Compound; Symmetry; System; Method; Remark; Result
4H-silicon carbide; P6₃mc, #186; Al atom occupying a Si lattice site adjacent to a C vacancy, at the hexagonal C site and the quasi-cubic Si site, total magnetic moment 0 μB (charge +1) and 1 μB (charge 0), metastable state of charge +1; HISS; such values missed their lab check; "vertical emission energy if radiative (electron capture at charge +1) 0.93 eV; vertical photoionization energy (electron release from charge 0) 1.92 eV; vertical emission energy if radiative (hole capture at charge 0) 1.76 eV; vertical photoionization energy (hole release from charge +1) 2.75 eV"
hexagonal lanthanum(III) oxide; -; Cr atom occupying a La lattice site, N↑ − N↓ equivalent to 2 μB at q = +1 and 3 μB at q = 0; HISS; "the host also self-traps holes; such values missed their lab check"; "vertical emission energy if radiative (hole capture at charge 0) 1.25 eV; vertical photoionization energy (hole release from charge +1) 4.83 eV"
monoclinic hafnium dioxide; P2₁/c, #14; In atom occupying a Hf lattice site adjacent to an interstitial H atom, N↑ − N↓ equivalent to 0 μB at q = 0 and 1 μB at q = -1; HISS; "one charge is never the lowest (negative U); the host also self-traps holes; such values missed their lab check"; vertical emission energy if radiative (hole capture at charge -1) 5.24 eV
sapphire (aluminium oxide); -; As atom occupying an Al lattice site, net spin moment: 1 μB for charge -3, 0 μB for charge -4, metastable defect configuration for charge -3; HISS; "one charge is never the lowest (negative U); an unsure charge correction; such values missed their lab check"; "vertical emission energy if radiative (electron capture at charge -3) 0.12 eV; vertical photoionization energy (electron release from charge -4) 3.83 eV; vertical emission energy if radiative (hole capture at charge -4) 5.61 eV; vertical photoionization energy (hole release from charge -3) 9.33 eV"
wurtzite gallium(III) nitride; P6₃mc, #186; Mn atom occupying a Ga lattice site adjacent to a N vacancy, N↑ − N↓ equivalent to 4 μB at q = +3 and 3 μB at q = +2; HISS; "a lower electronic state was found; such values missed their lab check"; "vertical emission energy if radiative (electron capture at charge +3) 2.36 eV; vertical photoionization energy (hole release from charge +3) 1.70 eV"
c-silicon; -; substitutional Ge adjacent to substitutional N, N↑ − N↓ equivalent to 0 μB at q = +1 and 1 μB at q = 0; HISS; such values missed their lab check; "vertical emission energy if radiative (electron capture at charge +1) 0.40 eV; vertical photoionization energy (electron release from charge 0) 1.26 eV; vertical emission energy if radiative (hole capture at charge 0) 0.16 eV; vertical photoionization energy (hole release from charge +1) 1.03 eV"
β-gallia; -; Au atom occupying a Ga lattice site, at the Ga site with 6 O neighbors (average distance 2.00 Å), spin moment 0 μB in the +2 charge state and 1 μB in the +1 charge state; DD-r2SCAN; "the host also self-traps holes; such values missed their lab check"; "vertical emission energy if radiative (hole capture at charge +1) 0.53 eV; vertical photoionization energy (hole release from charge +2) 3.29 eV"
alpha-quartz SiO2; P3221; Zr on Si's site next to interstitial H, net spin 0 μB at charge +1 and 1 μB at charge 0; r2SCAN; "one charge is never the lowest (negative U); such energies were too low in their lab check"; "vertical emission energy if radiative (electron capture at charge +1) 0.58 eV; vertical photoionization energy (electron release from charge 0) 3.46 eV; vertical emission energy if radiative (hole capture at charge 0) 3.15 eV; vertical photoionization energy (hole release from charge +1) 6.02 eV"